Computed values

compound & symmetry & system & method & remark & result \\
\hline
InGaZnO4 quenched into the amorphous state at 3 K ps⁻¹ & - & O atom (bonded to 2 In and 1 Zn; 2.85 Å from the defect) at interstitial H (charge -1; as a hydroxyl; nearest metals In at 2.5 Å, In at 2.5 Å, In at 2.7 Å, Zn at 2.8 Å and Zn at 2.8 Å) & HSE06 on r²SCAN geometries & such values missed their lab check; a learned potential made the glass; it may ionize in a larger cell; metals trap two of the electrons, and in HSE06 such forms are almost never as stable as charge +1; includes a lasting rearrangement of the glass & ¹⁷O QCC (C_Q) 5.05 MHz \\
CH3C(O)NCH(ads) → CH3C(O)NC(ads) + H(ads) on the Ru(0001) surface & - & - & rev-vdW-DF2 & - & r(C···H) of the scissile bond in the transition structure 1.38 angstrom; TS imaginary mode frequency with a frozen slab (absolute value) 170 cm-1; net QTAIM charge on the adsorbate in the transition state -0.76 e; ZPE correction to the forward barrier -0.15 eV \\
OC(O)CFO(ads) → CFC(O)O(ads) + O(ads) on the Cu(111) surface & - & - & RPBE//rev-vdW-DF2 & - & activation barrier relative to the adsorbed reactant 2.97 eV \\
amorphous Ga-Zn oxide (Ga:Zn = 1:1) & - & Ga atom (bonded to 4 O; 3.60 Å from the defect) at an O vacancy holding two H (charge +2; as one H on metal and a hydroxyl; the missing O was bonded to 2 Ga and 1 Zn; nearest metals Ga at 1.7 Å, Ga at 2.1 Å, Zn at 2.2 Å, Zn at 3.3 Å and Zn at 3.5 Å) & LAK on r²SCAN geometries & such values missed their lab check; a learned potential made the glass & ⁷¹Ga quadrupolar coupling constant C_Q 12.6 MHz \\
AlCl3(ads) on a-SiO2, OH site density 4.1 /nm² & - & associative (non-dissociative) adsorption at 0.69 nm⁻² & r²SCAN+rVV10 & one small patch, and a learned potential made the glass; the surface is metastable, as it has a lower form & adsorbate net charge from Bader analysis 0.04 e; adsorption-induced vacuum level shift 0.59 eV \\
purple gold & #225 & shear displacement of 1/2[1-10] across the (111) slip plane, d = 1.74 Å between the atomic planes on either side of the cut & RPBE on r²SCAN geometries & not checked against measurements & unstable SFE with out-of-plane relaxation only 1082 mJ/m² \\
single gas-phase pair of neutral As and Xe atoms & - & lowest-energy state found, with respect to the isolated atoms & scalar-relativistic LDA & not checked against measurements & V(r = 2.2 Å) 1.957 eV; V(r = 2.4 Å) 1.013 eV; V(r = 2.6 Å) 0.734 eV; V(r = 2.8 Å) 0.416 eV; V(r = 3 Å) 0.135 eV; V(r = 3.25 Å) -0.020 eV \\
interstitial H in non-crystalline Ga-Zn oxide of metal ratio Ga:Zn = 5:1 & - & hydroxyl O bridging two Ga at 2.06 and 2.25 Å and one Zn at 2.07 Å, 2.24 Å between H and the next-closest O, defect in the +1 state & r²SCAN & a learned potential made the glass; this method's wavenumbers just missed their lab check & harmonic O-H stretching frequency 3662 cm-1; O–H bond length 0.971 angstrom; H Bader charge 0.57 e \\
amorphous Si3N4 with 4.3 NH2 and 4.3 NH per nm² & - & reaction N-H* + MoCl5 → N-MoCl4* + HCl at a full inhibitor layer of acetic acid (bound by AcOH + NH2* → C2H3O2* + NH3; 4.3 per nm²), 1.16 nm² cell & optB88-vdW//r²SCAN+rVV10 & not checked against measurements; its edge-sharing tetrahedra may be unusually reactive; one patch of a glass that a learned potential made; the by-product is still bonded; the slab has a lower form & E(intermediate with bound byproduct) − E(separated reactants) -0.85 eV \\
zinc-blende InP & F-43m & Zr on In's site, charge +1, no free-carrier scattering, 1e20 defects/cm³ & HSE06 (partly with r²SCAN force constants) + T-matrix and Boltzmann transport & the same calculation in r2SCAN missed its lab check on dopants that give free carriers; the defect's scattering is probably a little low & κL at 200 K 45.7 W/mK; κL at 400 K 26.1 W/mK; κL at 600 K 18.1 W/mK \\
amorphous InZnO_x (In/Zn = 2/1) & - & O atom (bonded to 3 In and 1 Zn; 3.57 Å from the defect) at an O vacancy (charge 0; the missing O was bonded to 3 In; nearest metals In at 1.7 Å, In at 1.8 Å, In at 2.8 Å, In at 3.3 Å and In at 3.7 Å) & r²SCAN & not checked against measurements; a learned potential made the glass; with the core hole its sign may differ & initial-state O 1s binding energy relative to the average for oxygen in the defect-free film 0.26 eV; ΔEB(O 1s, initial state) with respect to the same site in the defect-free cell 0.01 eV \\
amorphous Al2O3 with 7.2 OH/nm² & - & bis(ethylcyclopentadienyl)ruthenium adsorbed on a full inhibitor layer of butylphosphonic acid (bound by BuPO3H2 + OH* → PC4H10O3* + H2O; 5.4 per nm²), less one molecule per cell,, lateral cell area 1.11 nm², under 10 Pa of gas & transition-state theory on HSE06-D3(BJ)//r²SCAN+rVV10 & not checked against measurements; one patch of a glass that a learned potential made; the reference layer relaxed to a lower form; the slab has a lower form; with estimated vibrations & base-10 logarithm of the equilibrium fractional coverage of the intact adsorbate at 250 °C, without reactions -7.4 \\
zinc-blende SiGe & F-43m & interstitial H, an ordered alloy, charge -1, C3v symmetry, local vibrational mode: the 3rd highest of 3, mostly of atoms other than the defect's H, 2-fold degenerate & r²SCAN & - & harmonic vibrational wavenumber 428 cm-1; harmonic wavenumber for a supercell of 64 lattice sites with single-k-point sampling 425 cm-1 \\
ferroelectric orthorhombic hafnia & - & V_O center, O site surrounded by 4 Hf atoms averaging 2.18 Å away, m_tot(q = +2) = 0 μB, m_tot(q = +1) = 1 μB, q = +1 not in its ground-state configuration & HISS + one-dimensional multiphonon theory with HSE06 coupling & from an extrapolated curve; other routes probably dominate; near or past the s-wave limit, so it only shows fast capture; such values missed their lab check badly, and real capture can be far faster & σn(T = 300 K) for direct multiphonon capture of an electron at a defect of charge +2 1.9e-15 cm² \\
AlN(10-10), with one NH2 on each top Al and one H on each top N, after replacing 6.5 NH2 per nm² by Cl & - & reaction NH2(surface) + HCl(g) → Cl(surface) + NH3(g), 0.93 nm² cell & r²SCAN+rVV10 & not checked against measurements & integral reaction energy at this coverage, averaged from zero coverage -0.81 eV; mean ΔE_rxn from 4.3 nm⁻² up to this coverage -0.46 eV \\
ruthenium aluminide & #221 & - & r²SCAN & not checked against measurements & area-normalized bulk ballistic conductance G_bal/A along [100] at 300 K 1.27 ×10¹⁵ S/m² \\
Zr3AlN & #63 & r2SCAN cell and atomic positions, with b > c > a & PBEsol & - & Sharvin conductance per unit area through the (111) plane 0.655 ×10¹⁵ S/m² \\
HfO2 in the tetragonal P42/nmc structure with Ca replacing 3.12% of the cations, charge-balanced by vacancies on 1.56% of the O sites & - & lattice-matched to the polar phase's (111) plane under -3% biaxial strain, own minimum-energy orientation, cation disorder from a single Hf31CaO63 SQS & r²SCAN+rVV10 & the tetragonal cell is distorted, and is tetragonal only on average & V/N_cation 33.94 Å3; average in-plane normal stress, (σ1 + σ2)/2, tension positive 1.5 GPa \\
beta-gallium(III) oxide & - & N_i center, M_tot = 1 μ_B at q = 0, M_tot = 0 μ_B at q = -1, metastable state at q = 0 & r²SCAN & such values missed their lab check & lattice relaxation energy in charge state 0, starting from the relaxed structure of charge state -1 1.17 eV; electron–phonon coupling strength (Huang–Rhys factor) in charge state 0, from the geometry of charge state -1 29; effective phonon energy ħΩ in charge state 0, along the 0/-1 configuration coordinate 35 meV; lattice relaxation energy in charge state -1, starting from the relaxed structure of charge state 0 1.48 eV; electron–phonon coupling strength (Huang–Rhys factor) in charge state -1, from the geometry of charge state 0 31; effective phonon energy ħΩ in charge state -1, along the 0/-1 configuration coordinate 43 meV \\
Cl in place of one Al atom 2.5 Å below the Al/Sc-terminated Al3Sc(111) surface & - & - & rev-vdW-DF2 & this method missed its lab check on pure metals & Cl_Al defect formation energy with chemical potentials fixed by gas-phase HCl minus ½ H2 for Cl and the elemental solid for Al 1.07 eV; impurity segregation energy, E(this site) − E(same site type 4.9 Å deep) -0.39 eV \\
homogeneous gas-phase protolytic reaction between Si(CH3)4 and HCOOH producing Si(CH3)3(OCHO) and CH4 & - & - & transition-state theory with Eckart tunneling on CCSD(T)//ωB97X-D3(BJ) & the same calculation in ωB97M-V missed its lab check on rates & log10(k∞/cm³ molecule⁻¹ s⁻¹) at 100 °C -39.2; log10(k∞/cm³ molecule⁻¹ s⁻¹) at 200 °C -34.0; log10(k∞/cm³ molecule⁻¹ s⁻¹) at 300 °C -30.6; log10(k∞/cm³ molecule⁻¹ s⁻¹) at 400 °C -28.1 \\
aqueous Si-Cl bond breaking on post-halogen-etch Si (Si(SiH3)3-Cl cluster) with H3PO4 as the attacking species & - & 3 extra explicit H2O, [etchant] = 1 M, associative pathway & PBE0-D3(BJ)/SMD//B3LYP-D4 & this method missed its lab check & Gibbs energy change ΔG for forming the prereaction complex from the separated reactants at 25 °C 28.7 kJ/mol; Gibbs free energy change at 25 °C from the separated reactants to transition state 1 (Si-O bond-forming step) 31.6 kJ/mol; Gibbs free energy of the intermediate (adduct) relative to the separated reactants at 25 °C 21.2 kJ/mol; Gibbs free energy of the product complex relative to the separated reactants at 25 °C 13.0 kJ/mol \\
an isolated pair of neutral Nb and Mo atoms & - & lowest electronic state found, spin-unrestricted & scalar-relativistic r²SCAN & - & number of spin-up minus spin-down electrons with the atoms 0.3 Å apart 1; number of spin-up minus spin-down electrons with the atoms 0.35 Å apart 1; number of spin-up minus spin-down electrons with the atoms 0.5 Å apart 1; number of spin-up minus spin-down electrons with the atoms 0.6 Å apart 1; number of spin-up minus spin-down electrons with the atoms 0.7 Å apart 1; number of spin-up minus spin-down electrons with the atoms 0.8 Å apart 1 \\
Re_Hf point defect in suspended monolayer 1T-HfSe2 & - & - & dielectric-dependent range-separated hybrid r²SCAN & - & favored charge state with the Fermi energy at the gap centre 0.00 e; largest stable q (signed) 0.00 e; lower end of the range of stable charges -2 e \\
AlHI2 adsorbate on Mo(110) & - & - & rev-vdW-DF2 & a bond is so stretched that an adsorbate may be little more than its pieces; some starts fell apart, so it may be short-lived & shortest Al-Mo distance (adsorbate Al, surface Mo) 2.67 angstrom; shortest I-Mo distance (adsorbate I, surface Mo) 2.79 angstrom; aluminum–hydrogen bond length in the adsorbate 1.59 angstrom; aluminum–iodine bond length in the adsorbate 3.10 angstrom \\
Si (001) (2×1 phase, H-capped elsewhere) & - & band of the symmetric B-H stretch of BH2 bonded to Ge and Si (one mode per cell) at the reacting site after the step BH3(g) → BH2* + H* (at the two atoms of one dimer (bare Si and bare Ge)), 2.4 nm² supercell & rev-vdW-DF2 & not checked against measurements; the product may have lower forms & out-of-plane IR intensity per cell 17 km/mol \\
the gas-phase dissociation WF5(NHtBu)⁻ → WF4(NHtBu)⁻ + F & - & - & ωB97M-V//ωB97X-D3(BJ) & not checked against measurements & D(0 K) 5.44 eV \\
gas-phase ion-pair dissociation e⁻ + MoF3 → MoF2⁺ + F⁻ + e⁻ & - & - & r²SCAN-D4//ωB97X-D3(BJ) & not checked against measurements & thermodynamic energy threshold E_thr at 0 K 11.08 eV \\
Cl at the Σ5 symmetric tilt grain boundary on the (210) plane with [001] tilt axis in fcc Rh & - & area per solute atom of 0.81 nm² & r²SCAN & only its sign was checked against measurements; the host has moments that may be an artifact & change in Griffith work of interfacial separation per solute atom (Rice-Wang, negative if embrittling), solute kept at the site where cleavage finds it -3.46 eV; W_sep(segregated) − W_sep(clean), as-cleaved solute position -0.69 J/m2 \\
reaction H2O* + I* → HI* + OH* on the Ir(111) surface & - & - & optB88-vdW//rev-vdW-DF2 & the same calculation in rev-vdW-DF2 missed its lab check & transition-state energy relative to the separately adsorbed reactants 2.00 eV \\
single gas-phase pair of neutral Y and Ru atoms & - & lowest-lying state found, unrestricted orbitals & scalar-relativistic PBE0 & unlike r2SCAN's & number of spin-up minus spin-down electrons with the atoms 0.4 Å apart 3; number of spin-up minus spin-down electrons with the atoms 0.45 Å apart 1 \\
monoclinic zirconium dioxide & #14 & C_O–N_O center, most stable configuration of each charge state & HSE06 & its two charges lie on unlike sites or axes; not checked against measurements & (2+/+) CTL above the VBM 3.20 eV; linear pressure coefficient of ε(+2/+1) − E_VBM -7 meV/GPa; pressure derivative of the (+2/+1) level depth below the conduction-band minimum 4 meV/GPa \\